Computed values

Calculations on aqueous-phase silicon–nitrogen bond hydrolysis assisted by H$_{2}$SO$_{4}$ in silicon nitride modeled as the SiF$_{3}$-NHSiH$_{3}$ cluster (3 further explicit waters, etchant at 1 mol/L, its parts already together, associative path) with LC-ωPBE-D3(BJ)/SMD//B3LYP-D4 (remark: this method missed its lab check; no saddle was found, so a constrained structure stands in for it) yield a Gibbs energy of the fifth transition state relative to the separated reactants (Si-N breaks, 25 °C) of 18.5 kJ/mol.